DFT results

Task: estimate the AM05 result for a neutral Al-on-Cu antisite defect (AlCu) in AgCuAl (space group Imm2, orthorhombic) (27-atom cell, chemical potentials of the pure elements) (remark: doubtful: it includes the strain energy of another functional's geometry).
Answer: formation energy 0.40 eV

Task: estimate the PBEsol result for a neutral vacancy on the Ta sublattice (VTa) in TaC (space group I4/mmm, tetragonal) (-1.6% biaxial (001) strain, 32-atom supercell, C-rich conditions) (remark: doubtful: it includes the strain energy of another functional's geometry).
Answer: formation energy 3.20 eV

Task: estimate the PBE+D3(BJ) result for a neutral vacancy on the S sublattice (VS) in NbSSe (space group P-6m2, hexagonal) (24-atom cell, chemical potentials of the pure elements).
Answer: formation energy 2.83 eV

Task: estimate the rev-vdW-DF2 result for a neutral vacancy on the Sn sublattice (VSn) in SnPt2Se6 (space group P-3m1, trigonal) (36-atom cell, chemical potentials of the pure elements).
Answer: formation energy 3.20 eV

Q: What does PBE give for a neutral Sn-on-Ge antisite defect (SnGe) in ordered Ge0.5Sn0.5O2 (space group Pmn21, orthorhombic) (24-atom cell, chemical potentials of the pure elements) (remark: doubtful: it includes the strain energy of another functional's geometry)?
A: The formation energy is 0.21 eV.

Task: estimate the PBE result for a neutral vacancy on the Si sublattice (VSi) in ordered Pt2Ge0.5Si0.5 (space group C2/m, monoclinic) (24-atom cell, chemical potentials of the pure elements).
Answer: formation energy 3.05 eV

Task: estimate the SCAN result for a neutral Sn interstitial in Hf2ZrSnO8 (space group Fmm2) (24-atom cell, from the pure elements) (remark: doubtful: it includes the strain energy of another functional's geometry).
Answer: formation energy 9.47 eV

Q: What does PBEsol give for a neutral vacancy on the Te sublattice (VTe) in ordered Cd0.25Hg0.75Te (space group P-43m, cubic) (32-atom cell, chemical potentials of the pure elements) (remark: doubtful)?
A: The formation energy is 2.08 eV.

Task: estimate the r²SCAN result for a neutral In-on-Cd antisite defect (InCd) in CdIn2Se4 (space group P-42m, tetragonal) (28-atom cell, chemical potentials of the pure elements) (remark: doubtful: it includes the strain energy of another functional's geometry).
Answer: formation energy 1.01 eV

Task: estimate the PBE+D3(BJ) result for a neutral vacancy on the Se sublattice (VSe) (site 2 of 3) in ordered In0.5Ga0.5S0.25Se0.75 (space group P3m1, trigonal) (32-atom cell, chemical potentials of the pure elements) (remark: doubtful).
Answer: formation energy 2.99 eV

Q: What does PBE give for a neutral vacancy on the Se sublattice (VSe) (next to 1 Mg and 3 Zn) in ordered Mg0.5Zn0.5Se (space group P3m1, trigonal) (36-atom cell, chemical potentials of the pure elements)?
A: The formation energy is 3.62 eV.

Q: What does LDA give for a neutral vacancy on the Zr sublattice (VZr) in ZrN (space group P63/mmc, hexagonal) (Zr-rich case, periodic cell with 36 atoms) (remark: doubtful: it includes the strain energy of another functional's geometry)?
A: The formation energy is 5.23 eV.

Task: estimate the PBEsol result for a neutral vacancy on the Mg sublattice (VMg) (4-fold site) in ordered Mg2Zr0.5Ti0.5O4 (space group C2/m, monoclinic) (28-atom cell, chemical potentials of the pure elements).
Answer: formation energy 8.87 eV

Q: What does PET-OMat-S (machine-learned potential) give for a neutral vacancy on the Sn sublattice (VSn) in CoSn2 (space group I4/mcm, tetragonal) (Sn-rich case, periodic cell with 24 atoms)?
A: The formation energy is 1.15 eV.

Q: What does PBE+D3(BJ) give for a neutral vacancy on the Mo sublattice (VMo) in ordered W0.75Mo0.25S1.75Se0.25 (space group P3m1, trigonal) (48-atom cell, chemical potentials of the pure elements)?
A: The formation energy is 6.85 eV.

Q: What does PBEsol give for a neutral vacancy on the O sublattice (VO) (site 1 of 3) in ordered Hf0.25Ti0.75O2 (space group Cmmm, orthorhombic) (24-atom cell, chemical potentials of the pure elements)?
A: The formation energy is 4.81 eV.